DFT results

gaseous TiEtCl3, name: trichloro(ethyl)titanium by ωB97X-D3(BJ) -> net Hirshfeld charge on the Ti atom 0.45 e, Hirshfeld charge on the ethyl group -0.03 e, q_Hirshfeld per Cl atom -0.14 e